{"compound": "Th2CuAgAsPO2", "space_group": "Pmm2", "system": "1 + 1 superlattice", "method": "DFT-r2SCAN", "mean distance from P to its 4 nearest neighbours [Å]": 2.509}